Computed values

At the r²SCAN+D3(BJ) level, triclinic C6H8B2O4 (P-1, no. 2) (biaxial ε∥ = +2.4%, (010) plane) shows a mean electron mass of 1.29 electron masses.